First-principles data

crystal	symmetry	case	method	remark	result
Sr2PdAg	P4/mmm	Mg replacing Sr, 1 of 16 replaced	DFT-r2SCAN	-	electronic density of states near the Fermi level (within about 0.4 eV) 0.446 states/eV per atom
Ga3BN2As2	Cm	neutral missing As atom (next to 2 B and 2 Ga), 32-atom host supercell	DFT-HSE06	-	electronic density of states near the Fermi level (within about 0.4 eV) 0.099 states/eV per atom
ScMnFe4	F-43m	Al replacing Fe, 1 of 16 replaced	DFT-PBEsol	-	electronic density of states near the Fermi level (within about 0.4 eV) 1.102 states/eV per atom; spin polarisation in the vicinity of the Fermi level 21.71 %; total magnetic moment per cell 34.47 μB; largest on-site spin moment 3.198 μB
Fe6Co4PtNi	P4mm	-	DFT-PBEsol	-	electronic density of states near the Fermi level (within about 0.4 eV) 0.936 states/eV per atom; spin polarisation in the vicinity of the Fermi level -62.67 %; Hill shear modulus 78.96 GPa; Young's modulus (Voigt–Reuss–Hill average) 211.1 GPa; C11 285.4 GPa; C12 153.8 GPa
Hf2Se3	P21/m	neutral Se interstitial, 30-atom cell	DFT-PBEsol	doubtful: it relaxed to a cell whose proportions differ from the given one's by over 8%	electronic density of states near the Fermi level (within about 0.4 eV) 0.412 states/eV per atom
WMo2VS8	P3m1	Br replacing S (site 4 of 8), 1 of 24 replaced	r2SCAN+D3(BJ)-ATM	-	electronic density of states near the Fermi level (within about 0.4 eV) 0.122 states/eV per atom; spin polarisation in the vicinity of the Fermi level -57.42 %; total magnetic moment per cell 1.792 μB; largest on-site spin moment 0.591 μB
Sc3AsTe3	P21/m	neutral missing As atom, 28-atom host supercell	HSE12s	-	electronic density of states near the Fermi level (within about 0.4 eV) 0.195 states/eV per atom
WPt6In	P4/mmm	neutral missing W atom, 32-atom host supercell	r2SCAN+SOC	-	electronic density of states near the Fermi level (within about 0.4 eV) 0.506 states/eV per atom
SnGe3Te4	Amm2	-	revTPSS	-	electronic density of states near the Fermi level (within about 0.4 eV) 0.258 states/eV per atom
Ta2N (ditantalum nitride)	P-31m	Sr replacing Ta, 1 of 18 replaced	rMS-RPBEl	-	electronic density of states near the Fermi level (within about 0.4 eV) 0.324 states/eV per atom
Zr3NiCu2Al3	P31m	Zn replacing Cu, 1 of 6 replaced	r2SCAN+rVV10	-	electronic density of states near the Fermi level (within about 0.4 eV) 0.460 states/eV per atom
Mg2TiSn	P4/mmm	In replacing Mg, 1 of 16 replaced	DFT-PBEsol	-	electronic density of states near the Fermi level (within about 0.4 eV) 0.673 states/eV per atom
Ti2Pt2NiCuZn2	P-4m2	-	AM05	-	electronic density of states near the Fermi level (within about 0.4 eV) 0.721 states/eV per atom
PdNi4In	F-43m	Cd substituting for In, 1 in 4	DFT-r2SCAN	-	electronic density of states near the Fermi level (within about 0.4 eV) 1.099 states/eV per atom
Au4CuSn3	P-6m2	neutral Cu antisite on the Sn site (site 1 of 2), 32-atom host supercell	DFT-HSE06	-	electronic density of states near the Fermi level (within about 0.4 eV) 0.344 states/eV per atom
Sc2C (discandium carbide)	R-3m	neutral interstitial Sc, 36-atom host supercell	DFT-r2SCAN	-	electronic density of states near the Fermi level (within about 0.4 eV) 0.611 states/eV per atom
Rh2Zn4GeSi	P-6m2	-	TM	-	electronic density of states near the Fermi level (within about 0.4 eV) 0.203 states/eV per atom
Ta6MoC7	C2/m	Hf replacing Ta (site 1 of 3), 1 of 18 replaced	DFT-HSE06	doubtful: the cell isn't fully relaxed	electronic density of states near the Fermi level (within about 0.4 eV) 0.265 states/eV per atom
Cu (copper)	-	substitutional As dopant, 1 of 27 replaced	N12	doubtful	electronic density of states near the Fermi level (within about 0.4 eV) 0.298 states/eV per atom
Nb2CSe2	P-3m1	neutral interstitial Nb, 35-atom host supercell	DFT-HSE06	-	electronic density of states near the Fermi level (within about 0.4 eV) 0.348 states/eV per atom
In2AlSb3	Cmc21	-	DFT-r2SCAN	-	electronic density of states near the Fermi level (within about 0.4 eV) 0.314 states/eV per atom
IrGe2	Fm-3m	Sb replacing Ge, 1 of 16 replaced	r2SCAN+SOC	-	electronic density of states near the Fermi level (within about 0.4 eV) 0.386 states/eV per atom
Ta2AlC MAX phase	P63/mmc	Ti replacing Ta, 1 of 16 replaced	DFT-HSE06	-	electronic density of states near the Fermi level (within about 0.4 eV) 0.250 states/eV per atom
Hf2GaBi3	P-4m2	-	BLYP	-	electronic density of states near the Fermi level (within about 0.4 eV) 0.463 states/eV per atom